DFT-r2SCAN predicts that a (100) slab of ThCr2Si2-type GdIr2Si2 (6.1 Å thin film) (remark: not the ground state) has a surface energy of 2.2 J/m².
DFT-HSE06 predicts that a (001) slab of As2La (P21/c) (15.2 Å thin film) has an electron affinity of 3.2 eV.